KAs$_4$O$_6$N$_3$ [No. 191], (11-20) facet, terminated by a half-occupied layer of O over KAs$_4$O$_2$N$_3$, from the bulk band edges | hybrid DFT (HSE06) | IP: 5.45 eV
SnCdAg$_2$SeS$_3$ [No. 8], (11-2) facet, terminated by Ag over S, from the bulk band edges | hybrid DFT (HSE06) | IP: 6.16 eV
LiZnN [F-43m], (311) surface, ending in half a plane of Li over Zn, from the bulk band edges | hybrid DFT (HSE06) | IP: 3.80 eV
KPO$_2$F$_2$ [No. 62], (001) facet, terminated by 2 F over K, from the bulk band edges | hybrid DFT (HSE06) | IP: 8.41 eV
Ag$_2$SiTe$_3$ [No. 9], (11-1) facet, terminated by Ag over Ag and Te, from the bulk band edges | r²SCAN+rVV10 | IP: 5.21 eV
HgCuAgSiS$_4$ [No. 82], (112) facet, terminated by S over 2 S, from the bulk band edges | hybrid DFT (HSE06) | IP: 6.35 eV
columbite Nb$_2$NiO$_6$, (110) facet, terminated by O over O and NiNb, from the bulk band edges | hybrid DFT (HSE06) | IP: 7.56 eV
CdMgSi$_2$P$_4$ [No. 82], (001) facet, terminated by a half-occupied layer of CdSi over 2 P, from the bulk band edges | hybrid DFT (HSE06) | IP: 5.41 eV
Rb$_2$KScF$_6$ (rubidium potassium scandium fluoride) [No. 87], (001) facet, terminated by KScF$_4$ over F, from the bulk band edges | DFT (r2SCAN) | IP: 7.49 eV
LaAgZnAs2 [P3m1], (11-20) surface, ending in LaAgZnAs2 over LaAgZnAs2, from the bulk band edges | hybrid DFT (HSE06) | IP: 3.98 eV
MgZn7O8 [P3m1], (10-10) surface, ending in Zn2O2 over Zn2O2 and MgZnO2, from the bulk band edges | hybrid DFT (HSE06) | IP: 7.05 eV
Y$_2$MnO$_8$As [No. 119], (100) facet, terminated by 2 O over Y$_2$MnO$_4$As, from the bulk band edges | r²SCAN+U | IP: 7.08 eV
AlTaO$_4$ (aluminum tantalum oxide) [No. 12], (010) facet, terminated by AlTaO$_4$ over AlTaO$_4$, from the bulk band edges | DFT (r2SCAN) | IP: 7.31 eV
KYO$_2$ (potassium yttrium oxide) [No. 166], (10-11) facet, terminated by a half-occupied layer of K over O, from the bulk band edges | DFT (r2SCAN) | IP: 3.85 eV
Sc$_2$TeSe$_2$ [No. 71], (010) facet, terminated by Sc$_2$TeSe$_2$ over Sc$_2$TeSe$_2$, from the bulk band edges | r²SCAN+rVV10 | IP: 5.38 eV
LiSr$_3$IrO$_6$ (lithium strontium iridium oxide) [No. 15], (110) facet, terminated by O over LiSr, from the bulk band edges | hybrid DFT (HSE06) | IP: 4.93 eV